Computed values

| Formula | Space group | Case | Functional | Remark | Result |
|---|---|---|---|---|---|
| bismuth tin telluride Bi2SnTe5 | P1 | - | r2SCAN+rVV10 | - | crystal density 7.01 g/cm^3; decomposition energy (negative if stable) 19 meV/atom; cohesive energy (E_coh) 2.86 eV/atom |
| Cr3Si4O12 | P-1 | - | r2SCAN+U+rVV10 | - | crystal density 3.44 g/cm^3; decomposition energy (negative if stable) 60 meV/atom |
| niobium manganese phosphide Nb3MnP4 | Amm2 | - | r2SCAN+rVV10 | - | net spin moment 0.00 μ_B/atom |
| tantalum iron arsenide TaFe2As3 | Pnma | - | r2SCAN+rVV10 | - | maximum local magnetic moment 2.59 μ_B; saturation magnetization 0.62 T; magnitude of the spin polarization at the Fermi level 36 %; energy of the lowest non-ferromagnetic order relative to the ferromagnetic state 11 meV per magnetic atom |
| Cu5BO3Se | P1 | - | r2SCAN+rVV10 | - | crystal density 5.80 g/cm^3; decomposition energy (negative if stable) 95 meV/atom; cohesive energy (E_coh) 4.68 eV/atom |
| strontium iron antimonide SrFe6Sb | P-1 | - | r2SCAN | - | average volume per atom 17.8 A^3/atom |
| SbAs | C2/m | start: HSE06 | G₀W₀@HSE06 with spin-orbit coupling | - | G₀W₀ margin of the topological class 0.34 eV; signed inversion gap at the G0W0 level (negative when bands are inverted) -0.34 eV; lasting inversion energy E_inv at the G_0W_0 level -0.34 eV |
| SrSn8 | P-3m1 | - | r2SCAN+rVV10 | - | net spin moment 0.00 μ_B/atom |
| nickel indium carbide NiIn4C2 | P21/m | - | r2SCAN | - | theoretical Eg 0.00 eV |
| B2S | P-3m1 | - | r2SCAN | - | net spin moment 0.00 μ_B/atom |
| yttrium manganese cobalt silicide Y2MnCo2Si5 | C2/c | - | r2SCAN | - | crystal density 5.48 g/cm^3; decomposition energy (negative if stable) -3 meV/atom; cohesive energy (E_coh) 5.10 eV/atom; DOS at EF 0.31 per eV per atom |
| ZrInSbO6 | P2 | - | r2SCAN+rVV10 | - | formation energy -2.42 eV/atom |
| RbAu (rubidium auride) | P63/mmc | (20-21) surface plane | r2SCAN | perhaps lowered by a distortion | surface energy 0.04 J/m^2 |
| zinc zirconium nitride ZnZrN2 | I41/amd | - | AFQMC on cohesion (against r2SCAN) | - | AFQMC correction to the cohesive energy 0.10 eV/atom |
| MnCdGeO4 | Pnma | - | r2SCAN+U+rVV10 | - | average volume per atom 12.3 A^3/atom |
| Pt2ZrSe4 | C2/m | - | r2SCAN+rVV10 | - | average volume per atom 21.8 A^3/atom |
| Ga2RuO6 | P321 | - | r2SCAN | - | average volume per atom 10.3 A^3/atom |
| Ti5Cu8Zn3 | Pm-3m | - | r2SCAN | - | crystal density 7.27 g/cm^3; decomposition energy (negative if stable) 54 meV/atom; cohesive energy (E_coh) 3.81 eV/atom; DOS at EF 0.62 per eV per atom |
| MgMnScO4 | C2/c | - | r2SCAN+U | - | average volume per atom 11.4 A^3/atom |
| La5RuSn3 intermetallic | P63/mcm | - | r2SCAN | - | crystal density 6.70 g/cm^3; decomposition energy (negative if stable) 67 meV/atom; cohesive energy (E_coh) 4.69 eV/atom; DOS at EF 0.74 per eV per atom |
| PrH3 (praseodymium(III) hydride) | C2/m | - | PBEsol | - | bulk modulus B 84 GPa |
| nickel aluminum silicide Ni12Al11Si | P4/mmm | - | r2SCAN | - | bulk modulus B 180 GPa |
| GeSb2O7 | P21212 | - | r2SCAN+rVV10 | - | net spin moment 0.00 μ_B/atom |
| manganese tungsten oxide Mn2WO5 | C2/c | - | r2SCAN+U | - | theoretical Eg 1.21 eV |